First-principles data

According to r2SCAN meta-GGA, BaAg2Br8 (I422) (+2% [110] uniaxial strain, lateral dimensions fixed) (remark: doubtful: it relaxed to a cell whose proportions differ from the given one's by over 8%) has a lowest optical phonon at the zone centre (negative if imaginary) of 29.89 cm⁻¹.
At the HISS level, MgHfZnGa (Pmmm) shows a lowest optical phonon at the zone centre (negative if imaginary) of 123.1 cm⁻¹.
According to optB88-vdW, Hg2SSe (I41/amd) (at a pressure of 2 GPa) has a lowest optical phonon at the zone centre (negative if imaginary) of 29.03 cm⁻¹.
According to SevenNet-0 (machine-learned potential), Nb2W3Mo4 (P-3m1) has a lowest optical phonon at the zone centre (negative if imaginary) of 69.28 cm⁻¹.
According to SevenNet-l3i5 (machine-learned potential), Sn5SSe3Te (R3m) (uniaxially strained by -1.5% along [0001]) has a lowest optical phonon at the zone centre (negative if imaginary) of -58.82 cm⁻¹.
At the PET-OMat-S (machine-learned potential) level, Ga2Al3As4Sb (R3m) shows a lowest optical phonon at the zone centre (negative if imaginary) of 40.64 cm⁻¹, a mean lattice thermal conductivity at 300 K of 23.12 W/(m K), a lattice thermal conductivity across the c axis at 300 K of 26.80 W/(m K), a lattice thermal conductivity along the c axis at 300 K of 15.77 W/(m K) and a mean lattice thermal conductivity at 300 K with a single isotope of each element of 23.41 W/(m K).
At the DFT (PBEsol) level, Ga3AlPAs3 (P3m1) (+1% biaxial strain in the (0001) plane) shows a lowest optical phonon at the zone centre (negative if imaginary) of 48.86 cm⁻¹.
At the PET-OMat-S (machine-learned potential) level, Sr2HfS4 (I4/mmm) shows a lowest optical phonon at the zone centre (negative if imaginary) of -57.94 cm⁻¹.